Simulation summary

- interstitial H near the interface of pseudomorphic In0.5Ga0.5P on GaAs(001), 0.4 Å into the GaAs from interface 1, bonded to 1 P at charge +1, bonded to 1 Ga at charge -1: HSE06 (remark: one site in one model; this method missed its lab check) isotropic In-115 hyperfine coupling of the atom with the most spin (charge state 0) 2623.0 MHz
- C_O + H near the interface of amorphous SiO₂ on amorphous InGaZnO₄, 2.2 angstroms inside the InGaZnO₄ (amorphous) from interface 2: HSE06 (remark: one site in one model; this method missed its lab check) isotropic In-115 hyperfine coupling of the atom with the most spin (charge state +2) 3935.6 MHz